Within PBEsol + Boltzmann transport, W(100) (bcc) + 3.7 at./nm² Cl (random deposition + anneal) (averaged over 2 configurations, surface cell area 161 Å²) (remark: the same calculation in r2SCAN missed its lab check; the bare face reconstructs in this cell) is found to have a diffuseness 1 - p of electron scattering (share of drift momentum lost, 0 if specular) of 0.680 and an added resistivity times thickness per surface of a thick film of 11.78 μΩ cm nm.
fcc Rh(100) with 0.75 ML of Rh adatoms on random lattice sites (averaged over 2 configurations, surface cell area 116 Å²) was studied in r2SCAN + Boltzmann transport (remark: this method missed its lab check), where its diffuseness 1 - p of electron scattering (share of drift momentum lost, 0 if specular) equals 0.855 and its added resistivity times thickness per surface of a thick film equals 5.69 μΩ cm nm.